{"formula": "tetragonal VBiO₄", "sg": "P4/nbm, no. 125", "case": "(100) face, 5.6 Å film", "xc": "PBEsol", "EA [eV]": 5.11}
{"formula": "rutile SnO2", "sg": "P42/mnm", "case": "(100) surface, 7.2 Å film", "xc": "PBE", "EA [eV]": 6.38, "measured": "SnO2 (P42/mnm): electron affinity = 4.8 eV"}
{"formula": "Bi2STe2", "case": "sheet", "xc": "PBEsol", "EA [eV]": 4.55}
{"formula": "rhombohedral CrCl₃", "case": "2D slab, 1 layer", "xc": "LDA", "EA [eV]": 4.83}